Calculated properties

We ran HSE06 ΔSCF on r²SCAN+rVV10 geometries on an Al atom (bonded to 3 Cl, and to 3 O of the surface) of intact adsorbed Al2Cl6 on hydroxylated α-Al2O3(0001), with 15.3 bridging OH per nm² (coverage 0.73 per nm²) (remark: its lab check passed, but had no case like this; partly dissociated, with a bond stretched by over 18%) and found that its EB(Al 2p3/2) − EB(substrate Al 2p3/2) is 1.60 eV.